Calculated properties

crystal; symmetry; theory; remark; result
cubic Fe3 Rh1; Fm-3m; SevenNet-l3i5 (machine-learned potential); -; compression modulus 190 GPa
tetragonal Lu3 Ni2 Pd1; P4/mmm; r²SCAN+rVV10; -; volume 18.1 Å³ per atom
tetragonal B2 Ba1 Pt2; I4/mmm; hybrid DFT (HSE06); -; electronic DOS in a window of about ±0.2 eV centered on the Fermi energy 0.196 states/eV per atom
cubic Li1 Rh1 Tl1 V1; F-43m; PET-OMat-S+D3(BJ) (machine-learned potential); -; min. optical phonon freq. at Γ (imag. as negative) 174.0 cm^-1
orthorhombic Ir1 Pd1 Sr1; Imma; SevenNet-0 (machine-learned potential); -; "shear modulus (VRH average) 35.00 GPa; VRH Young's modulus 95.18 GPa; Hill-averaged Poisson ratio 0.360; polycrystalline P-wave velocity 3.882 km s⁻¹; vt (polycrystal) 1.817 km s⁻¹; θD from the mean sound velocity 223.7 K"
tetragonal Fe6 Ge1 Tl1; P4/mmm; r²SCAN+rVV10; doubtful: it includes the strain energy of another functional's geometry; ΔHf 0.14 eV atom⁻¹
monoclinic Br6 Hg1 Mn1; C2/m; r²SCAN+rVV10; -; "density ρ 5.417 g/cm3; mean distance to the closest neighbouring atom 2.491 Å; lattice parameter along the a axis 6.707 Å; lattice constant b 10.96 Å; unit-cell parameter c 6.540 Å; β (conventional cell) 110.4 deg"
tetragonal B1 Ga1 Ta4; P4/mcc; rSCAN; -; electronic DOS in a window of about ±0.4 eV centered on the Fermi energy 0.456 states/eV per atom